First-principles data

| Compound | Case | Functional | Remark | Transition level above valence band of ZnO (+3/+1) [eV] |
|---|---|---|---|---|
| Sn on Zn's site with added H near the interface of amorphous Al2O3 on ZnO(11-20) | 2.3 Å into the ZnO from interface 1 | TASK | one site in one model; the same calculation in HSE06 missed its lab check | 1.56 |